Simulation summary

crystal; case; theory; remark; shift of the vacuum level by the adsorbate (relative to the adsorbate-free surface) [eV]
hydroxylated α-cristobalite SiO₂(101) (single silanols, 4.9 OH/nm²); intact adsorbed Al2Cl6, adsorbed at an areal density of 0.61/nm²; r2SCAN on r2SCAN+rVV10 geometries; "partly dissociated, with a bond stretched by over 18%; at best metastable, as a reacted form is lower"; 0.61
amorphous Al2O3 with 7.2 OH per nm²; intact adsorbed GaCl3, coverage 0.90 per nm²; r2SCAN on r2SCAN+rVV10 geometries; "one small patch, and a learned potential made the glass; the surface is metastable, as it has a lower form; a bond of the surface opens"; 0.87
hydroxylated monoclinic HfO₂(1̄11) surface (2.3 terminal OH/nm², 2.3 bridging OH/nm²); reacted tBuCOOH (split into C5H9O2 (on Hf) and H (on O)), adsorbed at an areal density of 0.76/nm²; r2SCAN on r2SCAN+rVV10 geometries; other products may be lower; -0.56